r2SCAN on r2SCAN+rVV10 geometries gives an unsupported (001) nanosheet comprising 6 cationic layers of orthorhombic Pca21-HfO2 (polar axis ∥ c, per 1×2 cell (52 Å²): 2 adsorbed OH⁻ (+P face), 2 adsorbed H⁺ (−P face), 1 Zr_Hf (outermost cation layer, +P face)) (remark: not checked against measurements; sensitive to the arrangement of H) a ΔE_vac(doped) − ΔE_vac(undoped) with ΔE_vac taken as positive minus negative polar face of 0.02 eV. LDA on r2SCAN+rVV10 geometries predicts that an unsupported (001) nanosheet comprising 6 cationic layers of orthorhombic Pca21-ZrO2 (polar axis c, 1×2 cell, with 2 × (OH⁻ added on the positive face and H⁺ added on the negative face), doped with 2 N for O and 1 O vacancy per 53 Å² cell, dopants in the middle layers) (remark: not checked against measurements; the doped film is only metastable; sensitive to the arrangement of H; its sign can depend on which middle layer the dopants took) has a ΔE_vac(doped) − ΔE_vac(undoped) with ΔE_vac taken as positive minus negative polar face of 0.14 eV. LDA on r2SCAN+rVV10 geometries gives an unsupported (001) nanosheet comprising 6 cationic layers of orthorhombic Pca21-Hf0.5Zr0.5O2 (polar axis c, Hf and Zr in alternate planes, 1×2 cell, with 2 × (OH⁻ added on the positive face and H⁺ added on the negative face), doped with 1 Ti for Hf per 53 Å² cell, dopants in the middle layers) (remark: not checked against measurements; sensitive to the arrangement of H; its sign can depend on which middle layer the dopants took) a ΔE_vac(doped) − ΔE_vac(undoped) with ΔE_vac taken as positive minus negative polar face of 0.12 eV. r2SCAN+rVV10 predicts that a free-standing (001) film of 6 cation layers cut from polar orthorhombic (Pca21) HfO2 (polar axis c, 1×2 cell, with 2 × (OH⁻ added on the positive face and H⁺ added on the negative face), doped with 1 La for Hf and 1 F for O per 52 Å² cell, dopants in the outermost cation layer at the polarization's positive face) (remark: not checked against measurements; sensitive to the arrangement of H) has a ΔE_vac(doped) − ΔE_vac(undoped) with ΔE_vac taken as positive minus negative polar face of 0.04 eV. r2SCAN on r2SCAN+rVV10 geometries predicts that an unsupported (001) nanosheet comprising 6 cationic layers of orthorhombic Pca21-HfO2 (polar axis c, 1×2 cell, with 2 × (OH⁻ added on the positive face and H⁺ added on the negative face), doped with 1 N for O and 1 F for O per 52 Å² cell, dopants in the outermost cation layer at the polarization's negative face) (remark: not checked against measurements; sensitive to the arrangement of H) has a ΔE_vac(doped) − ΔE_vac(undoped) with ΔE_vac taken as positive minus negative polar face of -0.92 eV. r2SCAN on r2SCAN+rVV10 geometries gives an unsupported (001) nanosheet comprising 6 cationic layers of orthorhombic Pca21-HfO2 (polar axis c, 1×2 cell, with 2 × (OH⁻ added on the positive face and H⁺ added on the negative face), doped with 1 Ta for Hf and 1 N for O per 52 Å² cell, dopants in the middle layers) (remark: not checked against measurements; sensitive to the arrangement of H; its sign can depend on which middle layer the dopants took) a ΔE_vac(doped) − ΔE_vac(undoped) with ΔE_vac taken as positive minus negative polar face of -0.12 eV. r2SCAN+rVV10 gives a free-standing (001) film of 6 cation layers cut from polar orthorhombic (Pca21) HfO2 (polar axis c, 1×2 cell, with 2 × (OH⁻ added on the positive face and H⁺ added on the negative face), doped with 2 Sc for Hf and 1 O vacancy per 52 Å² cell, dopants in the middle layers) (remark: not checked against measurements; sensitive to the arrangement of H; its sign can depend on which middle layer the dopants took) a ΔE_vac(doped) − ΔE_vac(undoped) with ΔE_vac taken as positive minus negative polar face of -1.45 eV. LDA on r2SCAN+rVV10 geometries gives an unsupported (001) nanosheet comprising 6 cationic layers of orthorhombic Pca21-Hf0.5Zr0.5O2 (polar axis c, Hf and Zr in alternate planes, 1×2 cell, with 2 × (OH⁻ added on the positive face and H⁺ added on the negative face), doped with 1 La for Hf and 1 interstitial H per 53 Å² cell, dopants in the outermost cation layer at the polarization's positive face) (remark: not checked against measurements; sensitive to the arrangement of H) a ΔE_vac(doped) − ΔE_vac(undoped) with ΔE_vac taken as positive minus negative polar face of -0.56 eV. LDA on r2SCAN+rVV10 geometries gives a free-standing (001) film of 6 cation layers cut from polar orthorhombic (Pca21) Hf0.5Zr0.5O2 (polar axis c, Hf and Zr in alternate planes, 1×2 cell, with 2 × (OH⁻ added on the positive face and H⁺ added on the negative face), doped with 1 Sr for Hf and 1 O vacancy per 53 Å² cell, dopants in the outermost cation layer at the polarization's negative face) (remark: not checked against measurements; sensitive to the arrangement of H) a ΔE_vac(doped) − ΔE_vac(undoped) with ΔE_vac taken as positive minus negative polar face of -0.74 eV. r2SCAN on r2SCAN+rVV10 geometries gives an unsupported (001) nanosheet comprising 6 cationic layers of orthorhombic Pca21-HfO2 (polar axis c, 1×2 cell, with 2 × (OH⁻ added on the positive face and H⁺ added on the negative face), doped with 1 Al for Hf and 1 F for O per 52 Å² cell, dopants in the outermost cation layer at the polarization's positive face) (remark: not checked against measurements; sensitive to the arrangement of H) a ΔE_vac(doped) − ΔE_vac(undoped) with ΔE_vac taken as positive minus negative polar face of -0.10 eV.